{"formula": "Si3N4", "sg": "P63/m", "case": "Ca migration by the interstitial mechanism, β-phase, charge +2", "xc": "r²SCAN", "migration barrier Em in the [0 0 1] direction [eV]": 0.16}
{"formula": "TiSn7O16 (titanium tin oxide)", "sg": "Immm, #71", "case": "(110) face, terminated by 4 O, with 4 Sn beneath, from the bulk band edges", "xc": "r²SCAN", "electron affinity [eV]": 6.0}
{"formula": "(101) LaNiRhSbP surface", "sg": "P4/nmm, #129", "case": "La-terminated, with NiP beneath", "xc": "r²SCAN", "direction-averaged surface stress (tensile positive) [N/m]": 0.4}
{"formula": "molybdenite (MoS2)", "sg": "P63/mmc, #194", "case": "C–Se defect pair (C(S)–Se(S))", "xc": "HSE", "remark": "C_S–Se_S(-1) has its parts in two layers", "charge-state transition level (0/1-) referenced to the VBM [eV]": 0.73, "charge-state transition level (0/1-) under the CBM [eV]": 0.70}
{"formula": "(001) YB2C2 surface", "sg": "P4/mbm, #127", "case": "Y-terminated, with B2C2 beneath", "xc": "r²SCAN", "work function [eV]": 3.7}
{"formula": "Cs3In2Br9", "sg": "P63/mmc", "case": "(10-11) surface, ending in Br (out of CsBr) over Cs (out of CsBr) and Cs2Br6, from the bulk band edges", "xc": "HSE", "ionization potential (IP) [eV]": 6.9}
{"formula": "baddeleyite-type HfO2", "case": "Ba–F defect pair (Ba(Hf)–F(i))", "xc": "r²SCAN", "remark": "Ba_Hf–F_i can rearrange into a lower defect; F_i can rearrange into a lower defect", "complex binding energy (> 0 is attractive) for Ba(Hf)²⁻ + F(i)¹⁻ → (Ba(Hf)-F(i))³⁻ [eV]": 0.54}
{"formula": "ordered Hf0.25Ti0.75C", "sg": "Pm-3m, #221", "xc": "r²SCAN", "total DOS at the Fermi energy calculated with SOC [per eV per atom]": 0.11, "spin-orbit-corrected cohesive energy E_coh [eV per atom]": 7.26}
{"formula": "LuV0.125Ni0.875O3", "sg": "Pnma, #62", "case": "random solid solution", "xc": "r²SCAN+U", "average vanadium–oxygen nearest-neighbour (NN) separation [angstrom]": 1.89, "average nickel–oxygen nearest-neighbour (NN) separation [angstrom]": 1.99}
{"formula": "Lu(SeO3)F", "sg": "P21/m, #11", "case": "O-site Cl, site 2e at 0.08 0.25 0.47, in the growth that favours it most", "xc": "r²SCAN with HSE06 band edges", "defect formation energy of the +1 charge state for EF at the valence band edge [eV]": -0.20, "defect formation energy of the 0 charge state for EF at the valence band edge [eV]": 2.03, "defect formation energy of the -1 charge state for EF at the valence band edge [eV]": 5.24}
{"formula": "NaErS2 (sodium erbium sulfide)", "sg": "R-3m, #166", "case": "Er antisite on the Na site", "xc": "HSE", "remark": "further charges may be stable; 4f levels left out", "charge-state transition level (2+/1+) referenced to the VBM [eV]": 3.05, "charge-state transition level (2+/1+) under the CBM [eV]": 0.20, "charge-state transition level (1+/0) referenced to the VBM [eV]": 3.20, "charge-state transition level (1+/0) under the CBM [eV]": 0.05}
{"formula": "Cu4SnP10 (copper tin phosphide)", "sg": "R3m, #160", "case": "H interstitial", "xc": "DD-RSH-CAM", "charge-state transition level (1+/0) referenced to the VBM [eV]": 0.97, "charge-state transition level (1+/0) under the CBM [eV]": 0.01}
{"formula": "BaP3 (barium phosphide)", "sg": "C2/m, #12", "case": "P-site Si, site 4i at 0.41 0 0.02", "xc": "DD-RSH-CAM", "remark": "further charges may be stable", "charge-state transition level (1+/1-) referenced to the VBM [eV]": 0.64, "charge-state transition level (1+/1-) under the CBM [eV]": 0.56}
{"formula": "YPd5As", "sg": "P4/mmm", "case": "(001) surface, ending in half a plane of As over 2 Pd", "xc": "r²SCAN", "direction-averaged surface stress (tensile positive) [N/m]": 1.0}
{"formula": "Li2O (lithium oxide)", "sg": "Fm-3m, #225", "case": "Li-site vanadium", "xc": "r²SCAN with HSE06 band edges", "number of unpaired electrons (q = +4)": 0.00, "number of unpaired electrons (q = +3)": 1, "number of unpaired electrons (q = +2)": 2, "number of unpaired electrons (q = +1)": 3, "number of unpaired electrons (q = 0)": 4, "number of unpaired electrons (q = -1)": 5}
{"formula": "FeC6H2O4N2·2H2O", "sg": "P-1", "case": "(010) surface, ending in H over O, H and O, from the bulk band edges", "xc": "HSE", "ionization potential (IP) [eV]": 5.5}